Computed values

crystal; symmetry; system; method; cubic forces at classical thermal displacements percent of harmonic; four phonon percent of heat carrying phonons scattering; tunnelling percent of conductivity
FeOsO4; I41md; at 600 K; r2SCAN+U; 21; 8; 6
orthorhombic LaAuO2; Immm, orthorhombic; absolute temperature 600 K; DFT (r2SCAN); 26; 16; 6